compound & symmetry & case & theory & remark & result \\
\hline
β-silicon nitride & #176 & V_{N}-Ge_{Si} complex, N site surrounded by 3 Si atoms averaging 1.74 Å away, m_tot(q = -2) = 1 μB, m_tot(q = -3) = 0 μB, q = -3 not in its ground-state configuration & DD-r2SCAN & such barriers missed their lab check, and real ones can be far lower & classical electron-capture energy barrier from the crossing of the configuration-coordinate curves, initial charge -2 0.05 eV; activation barrier for capture of an electron at charge -2, Marcus model 0.03 eV \\
the reaction CHCCH* → CHCC* + H* on Mo/Si-terminated tetragonal MoSi2(110) & - & - & rev-vdW-DF2 & not checked against measurements & ΔE_rxn (species adsorbed separately) 0.95 eV \\
the reaction Ir(CH3NC(CH3)NCH2)* → Ir* + CH3NC(CH3)NCH2* on Ir(111) & - & - & RPBE//rev-vdW-DF2 & this method puts whole depositions too far uphill & ΔE_rxn (species adsorbed separately) 0.44 eV \\
gas-phase dissociative ionization e⁻ + SnH2(NMe2) → SnH2 + NMe2⁺ + 2 e⁻ & - & - & CCSD(T)//ωB97X-D3(BJ) & not checked against measurements; a ground state's spin is unsure; the ion is taken intact, though it has a lower isomer & Eth (thermochemical, 0 K) 10.56 eV \\
cleavage of the VI3–I bond in gas-phase VI4 & - & - & r2SCAN-D4//ωB97X-D3(BJ) & not checked against measurements & bond dissociation energy at 0 K 2.12 eV \\
amorphous InGaZnO4 of low density (5.24 g/cm³) & - & O atom (bonded to 2 Ga and 1 Zn; 3.83 Å from the defect) at interstitial H (charge +1; as a hydroxyl; nearest metals Ga at 2.4 Å, Ga at 2.5 Å, Zn at 2.9 Å, Zn at 3.1 Å and Ga at 3.2 Å) & LAK on r2SCAN geometries & such values missed their lab check; a learned potential made the glass; the sign means little, as η is near 1 & ¹⁷O C_Q 4.19 MHz \\
cleavage of the BCl(NH2)–Cl bond in gas-phase BCl2(NH2) & - & - & ωB97M-V//ωB97X-D3(BJ) & not checked against measurements & bond dissociation energy at 0 K 5.27 eV \\
Hf-substituted anatase TiO2 (2 Hf on Ti sites per 8 formula units) & - & one quasirandom arrangement, vanishing stress tensor, sp. gr. C2/m, ideal anatase crystal axes labeled so that a ≤ b & PBEsol on r2SCAN+rVV10 geometries & not checked against measurements; functionals give different space groups & average BEC of O along a -3.12 e; mean Born effective charge Z*bb of O -3.08 e; site-averaged BEC of O along c -2.72 e \\
Rh & Fm-3m & randomly placed interstitial H atoms, 12.0 per 100 lattice sites, atoms at rest, averaged over directions & LDA + Kubo-Greenwood on PBEsol geometries & not checked against measurements; the extrapolation to zero broadening is over 20% unsure & residual (zero-temperature) resistivity 2.2 μΩ cm; residual resistivity per unit defect concentration 0.18 μΩ cm per % of sites \\
Si0.5Ge0.5(100)-2×1 capped with one H per dimer atom & - & etch step (*Si)SiF3 + HF(g) + H2O(g) → *SiH + H2O(g) + SiF4(g) (HF breaking the last Si-Si back bond, with H2O as the proton's relay; once the site has reacted with 2 HF), Si site, starting bond distances to F/F/F/Si = 1.58/1.59/1.59/2.33 Å, 1.22 nm² cell & r2SCAN+rVV10 & one random arrangement of the alloy & interatomic Si-F distance in the activated complex (bond made by the reaction) 1.62 Å; interatomic O-H distance in the activated complex (bond made by the reaction) 1.00 Å; interatomic Si-H distance in the activated complex (bond made by the reaction) 3.53 Å; fluorine-hydrogen distance in the transition-state geometry, for the bond that breaks 1.59 Å; oxygen-hydrogen distance in the transition-state geometry, for the bond that breaks 1.04 Å; Si–Si distance at the saddle point, bond broken by the reaction 2.93 Å \\
CHCHCHCCH/NbSi2(10-12) (Si-terminated) & - & - & r2SCAN+rVV10//rev-vdW-DF2 & the same calculation in rev-vdW-DF2 missed its lab check & formation energy referenced to gas-phase CH4 and H2 5.53 eV \\
aluminum nitride & - & H_{i}-Ga_{Al} complex, charge +1, Cs symmetry, atom: the defect's H, with 1 N as neighbours & r²SCAN & the structure may be metastable in r2SCAN & H···A distance (A = nearest acceptor faced by N–H, here N) 2.51 Å; N···N separation in the N–H···N contact with the nearest acceptor that the bond faces 3.32 Å; N-H···N angle to the nearest acceptor that the N-H bond points toward 137 degrees \\
gaseous SnH3(NCO) & - & name: trihydrido(isocyanato)tin & ωB97X-D3(BJ) & - & ZPE 0.928 eV; lowest harmonic vibrational frequency 20 cm⁻¹; highest normal-mode frequency (harmonic) 2345 cm⁻¹ \\
cyclo[C(CH)CHCHCHCH]* on Si-terminated PtSi(011) (lattice axes b < a < c) & - & - & rev-vdW-DF2 & - & shortest C–Si bond length between adsorbate and surface 1.85 Å; shortest C–Pt bond length between adsorbate and surface 2.44 Å; longest C-C bond length in the adsorbate 1.51 Å \\
monoclinic hafnium oxide & - & V_{O}-La_{Hf} complex, charge 0, spin 1/2, on the O site with 3 Hf at a mean 2.08 Å, about C1 symmetry, nucleus: O with 3 Hf at 2.06 to 2.17 Å, 3.72 Å from the atom with the most spin & HSE & - & isotropic ¹⁷O hyperfine constant A_iso -9.82 MHz; anisotropic ¹⁷O hyperfine coupling constant b (A∥ = a + 2b) -1.90 MHz; oxygen-17 quadrupole coupling constant (QCC) 1.59 MHz; ηQ 0.51; atomic spin population (Voronoi partitioning) 0.042 electrons; Ns↑ − Ns↓ in the atom's PAW sphere 0.001 electrons \\
sinoite (disilicon dinitride oxide) & - & W_{i} & DD-RSH-CAM & a lower state may be missing; this method missed its lab check on levels & photoluminescence linewidth at room temperature for recombination of a valence-band hole with the defect in charge state +1 0.88 eV \\
gas-phase reaction SiBrI3 → SiBrI2 + I & - & - & RPBE//PBE0-D3(BJ) & - & enthalpy of reaction at 298 K 225.5 kJ/mol \\
gas-phase reaction Al(CH3CH(CH2)CH3)2(CH3O) → Al(CH3CH(CH2)CH3)(CH3O)(CH3) + CH3CHCH2 & - & - & r2SCAN-D4//PBE0-D3(BJ) & the same calculation in ωB97M-V missed its lab check on main-group barriers & ΔH‡_298 (single step) 135.9 kJ/mol \\
rutile TiO2 supercell (8 formula units) containing 1 interstitial H plus 1 Al substituting for Ti & - & lowest-energy config. found, film: (001), biaxial strain: 0%, SG P1, axes: ideal rutile with a ≤ b, single domain, const. strain, T = 0 K & r2SCAN+rVV10 with PBEsol's Born charges and ε∞ & this method missed its lab check; r2SCAN+rVV10 missed a lab check of how strain shifts anatase's soft mode; undoped rutile TiO2 comes out much too soft & field-induced polarization perpendicular to the film at 1 MV/cm, for the softer field polarity 10.56 μC cm⁻²; dielectric energy storage density under 1 MV/cm perpendicular to the film for the softer field sign 5.13 J/cm³ \\
R3c LiNb0.500Ta0.500O3 with a 180° domain wall on (11-20) & - & the Y wall, one random arrangement of 220 sites & LDA on r2SCAN+rVV10 geometries & not checked against measurements & domain-wall energy 90 mJ/m²; average domain wall migration barrier per unit area for a one-step advance of a flat wall 29 mJ/m² \\
cubic rocksalt (B1) AlN with 25% chromium substitution on the cation sublattice & - & fully relaxed Al36Cr12N48 supercell, one special quasi-random structure & r2SCAN+rVV10 & this method missed its lab check; a structure has almost no gap, so the k-mesh may be too coarse; an electronic state is unsure & total energy difference with respect to the wurtzite phase -68.5 meV per formula unit \\
Pd ad-cluster of 4 atoms on Cu(111) & - & no chemical reaction with the support & GGA-PBEsol & the same calculation in r2SCAN+rVV10 missed its lab check; a larger cell may hold a lower, longer shape & energy of the heaped or upright form less the flat-lying form 1.40 eV \\
2H-WSe2 (P63/mmc) with a substitutional Ta_W density of 5.0×10²⁰ cm⁻³ (3.12% of the W sublattice) & - & bulk layered compound, periodic impurities in the neutral charge state, lattice vectors from r2SCAN+rVV10 before doping, SOC off & LAK on r2SCAN+rVV10 geometries & the same calculation in HSE06 missed its lab check & Drude effective mass for an equal density of holes in the rigid bands of the undoped host 0.837 mₑ; unscreened plasma frequency ħω_p (rigid-band model of the undoped host, same hole density) 0.911 eV \\
gaseous Sn(OtBu)⁻ & - & anion of: (tert-butoxo)tin & ωB97M-V//ωB97X-D3(BJ) & - & ground-state spin multiplicity (2S + 1) 3 \\